Simulation summary

Formula, Space group, Functional, Electron band mass [m_0]
NaIn(PO4)F, C2/c, r²SCAN, 0.51